Compound; Space group; Method; Result
La2Pt4SnSb3; P-4m2; r²SCAN; "mean Bader charge (La) 1.65 e; mean Bader charge (Pt) -1.17 e; mean Bader charge (Sn) 0.53 e; mean Bader charge (Sb) 0.29 e"
Hf2GaTe; Cmcm; r²SCAN+rVV10; "mean Bader charge (Hf) 1.17 e; mean Bader charge (Ga) -1.20 e; mean Bader charge (Te) -1.14 e"